Simulation summary

We ran PBEsol (partly with r²SCAN force constants) + T-matrix and Boltzmann transport on rhenium incorporated on the silicon sublattice (Re_Si) in 3C-carborundum (charge state +1, 2 unpaired electrons, free-carrier scattering neglected, defect concentration 1 × 10²⁰ cm⁻³, T = 300 K, RTA) (remark: the same calculation in r2SCAN missed its lab check on dopants that give free carriers; the defect's scattering is probably a little low; leaves out scattering by the defect's spin or reorientation) and found that its phonon frequency (below which 50% of the heat is carried) is 6.2 THz and its phonon mean free path (below which 50% of the heat is carried) is 83 nm.

When nickel incorporated on the gallium sublattice (Ni_Ga) in corundum-type gallium sesquioxide (charge state -1, 2 unpaired electrons, free-carrier scattering neglected, defect concentration 1 × 10²⁰ cm⁻³, T = 300 K, RTA) is calculated with r²SCAN + T-matrix and Boltzmann transport (remark: this method missed its lab check on dopants that give free carriers; the defect's scattering is probably a little low; leaves out scattering by the defect's spin or reorientation), the phonon frequency (below which 50% of the heat is carried) is 2.6 THz and the phonon mean free path (below which 50% of the heat is carried) is 69 nm.

We ran r²SCAN + T-matrix and Boltzmann transport on gallium incorporated on the tin sublattice (Ga_Sn) in rutile tin(IV) oxide (space group P4₂/mnm) (defect charge +1, conc. 1E20 cm-3, temp. 300 K, relaxation-time approx., w/o free-carrier scattering) (remark: this method missed its lab check on dopants that give free carriers; the defect's scattering is probably a little low) and found that its phonon frequency (below which 50% of the heat is carried) is 2.5 THz and its phonon mean free path (below which 50% of the heat is carried) is 59 nm.

We ran HSE06 (partly with r²SCAN force constants) + T-matrix and Boltzmann transport on interstitial Fe in MgO (space group Fm-3m) (charge +3, 5 unpaired electrons, no free-carrier scattering, 1e20 defects/cm³, 300 K, relaxation-time approximation) (remark: the same calculation in r2SCAN missed its lab check on dopants that give free carriers; the defect's scattering is probably a little low; leaves out scattering by the defect's spin or reorientation) and found that its phonon frequency (below which 50% of the heat is carried) is 6.1 THz and its phonon mean free path (below which 50% of the heat is carried) is 19 nm.

When Cr on Ga's site in zinc-blende GaAs (space group F-43m) (neutral, 3 unpaired electrons, 1e20 defects/cm³, 300 K, relaxation-time approximation) is calculated with HSE06 (partly with r²SCAN force constants) + T-matrix and Boltzmann transport (remark: the same calculation in r2SCAN missed its lab check; leaves out scattering by the defect's spin or reorientation; rough, as its electronic state depends on the k-points; rough, as an atom is too loosely held to be harmonic), the phonon frequency (below which 50% of the heat is carried) is 2.8 THz and the phonon mean free path (below which 50% of the heat is carried) is 37 nm.

When germanium incorporated on the zinc sublattice (Ge_Zn) in zinc monoselenide (1e20 neutral defects per cm³ at 300 K, in the relaxation time approximation) is calculated with r²SCAN + T-matrix and Boltzmann transport (remark: this method missed its lab check), the phonon frequency (below which 50% of the heat is carried) is 1.9 THz and the phonon mean free path (below which 50% of the heat is carried) is 62 nm.

We ran HSE06 (partly with r²SCAN force constants) + T-matrix and Boltzmann transport on chromium incorporated on the aluminum sublattice (Cr_Al) in aluminium nitride (charge state -1, 4 unpaired electrons, free-carrier scattering neglected, defect concentration 1 × 10²⁰ cm⁻³, T = 300 K, RTA) (remark: the same calculation in r2SCAN missed its lab check on dopants that give free carriers; the defect's scattering is probably a little low; leaves out scattering by the defect's spin or reorientation) and found that its phonon frequency (below which 50% of the heat is carried) is 4.2 THz and its phonon mean free path (below which 50% of the heat is carried) is 120 nm.

When interstitial titanium (Tiᵢ) in zinc-blende boron monophosphide (space group F4̄3m) (charge state +1, 3 unpaired electrons, free-carrier scattering neglected, defect concentration 1 × 10²⁰ cm⁻³, T = 300 K, RTA) is calculated with r²SCAN + T-matrix and Boltzmann transport (remark: this method missed its lab check on dopants that give free carriers; leaves out scattering by the defect's spin or reorientation), the phonon frequency (below which 50% of the heat is carried) is 3.4 THz and the phonon mean free path (below which 50% of the heat is carried) is 800 nm.

When manganese incorporated on the aluminum sublattice (Mn_Al) in aluminium antimonide (charge state -1, 5 unpaired electrons, free-carrier scattering neglected, defect concentration 1 × 10²⁰ cm⁻³, T = 300 K, RTA) is calculated with r²SCAN + T-matrix and Boltzmann transport (remark: this method missed its lab check on dopants that give free carriers; the defect's scattering is probably a little low; leaves out scattering by the defect's spin or reorientation), the phonon frequency (below which 50% of the heat is carried) is 1.3 THz and the phonon mean free path (below which 50% of the heat is carried) is 240 nm.

We ran r²SCAN + T-matrix and Boltzmann transport on tin incorporated on the phosphorus sublattice (Sn_P) in zinc-blende aluminum monophosphide (charge state +1, 2 unpaired electrons, free-carrier scattering neglected, defect concentration 1 × 10²⁰ cm⁻³, T = 300 K, RTA) (remark: this method missed its lab check on dopants that give free carriers; the defect's scattering is probably a little low; leaves out scattering by the defect's spin or reorientation; rough, as its electronic state depends on the k-points) and found that its phonon frequency (below which 50% of the heat is carried) is 4.1 THz and its phonon mean free path (below which 50% of the heat is carried) is 46 nm.

When gadolinium incorporated on the gallium sublattice (Gd_Ga) in IGZO (space group R3m) (ordered structure, neutral defects at 1 × 10²⁰ cm⁻³, 300 K, RTA) is calculated with PBEsol (partly with r²SCAN force constants) + T-matrix and Boltzmann transport (remark: the same calculation in r2SCAN missed its lab check; the real, disordered material conducts heat much less well), the phonon frequency (below which 50% of the heat is carried) is 1.3 THz and the phonon mean free path (below which 50% of the heat is carried) is 220 nm.

When interstitial titanium (Tiᵢ) in zinc-blende boron nitride (1e20 neutral defects per cm³ at 300 K, in the relaxation time approximation) is calculated with HSE06 (partly with r²SCAN force constants) + T-matrix and Boltzmann transport (remark: the same calculation in r2SCAN missed its lab check; from a small supercell, whose images affect the defect strongly), the phonon frequency (below which 50% of the heat is carried) is 4.8 THz and the phonon mean free path (below which 50% of the heat is carried) is 650 nm.

We ran PBEsol (partly with r²SCAN force constants) + T-matrix and Boltzmann transport on tin incorporated on the antimony sublattice (Sn_Sb) in gallium(III) antimonide (defect charge -1, conc. 1E20 cm-3, temp. 300 K, relaxation-time approx., w/o free-carrier scattering) (remark: the same calculation in r2SCAN missed its lab check on dopants that give free carriers; the defect's scattering is probably a little low; the host's gap nearly or wholly closes in this functional) and found that its phonon frequency (below which 50% of the heat is carried) is 1.1 THz and its phonon mean free path (below which 50% of the heat is carried) is 460 nm.

When interstitial B in wurtzite GaN (space group P63mc) (charge +1, no free-carrier scattering, 1e20 defects/cm³, 300 K, relaxation-time approximation) is calculated with r²SCAN + T-matrix and Boltzmann transport (remark: this method missed its lab check on dopants that give free carriers; the defect's scattering is probably a little low), the phonon frequency (below which 50% of the heat is carried) is 2.1 THz and the phonon mean free path (below which 50% of the heat is carried) is 780 nm.

When interstitial oxygen (Oᵢ) in indium mononitride (q = +1, 1 unpaired spin, defect density 1e20 cm⁻³, RTA at 300 K without phonon-carrier scattering) is calculated with HSE06 (partly with r²SCAN force constants) + T-matrix and Boltzmann transport (remark: the same calculation in r2SCAN missed its lab check on dopants that give free carriers; the defect's scattering is probably a little low; leaves out scattering by the defect's spin or reorientation; from a small supercell, whose images affect the defect strongly; rough, as an atom is too loosely held to be harmonic), the phonon frequency (below which 50% of the heat is carried) is 1.7 THz and the phonon mean free path (below which 50% of the heat is carried) is 280 nm.

When Cl on As's site in cubic BAs (space group F-43m) (charge +2, no free-carrier scattering, 1e20 defects/cm³, 300 K, relaxation-time approximation) is calculated with HSE06 (partly with r²SCAN force constants) + T-matrix and Boltzmann transport (remark: the same calculation in r2SCAN missed its lab check on dopants that give free carriers; from a small supercell, whose images affect the defect strongly; rough, as an atom is too loosely held to be harmonic), the phonon frequency (below which 50% of the heat is carried) is 4.5 THz and the phonon mean free path (below which 50% of the heat is carried) is 68 nm.